Computed values

1. aqueous [SbOF3(OH)2]²⁻, octahedral, singlet: B3LYP-D4/C-PCM with no outer waters shortest antimony–fluorine bond length 2.010 Å, longest Sb–F bond 2.016 Å, Sb–O_oxo distance 1.889 Å, shortest Sb–O(hydroxo) bond distance 2.017 Å, greatest antimony–oxygen distance to coordinated OH⁻ 2.022 Å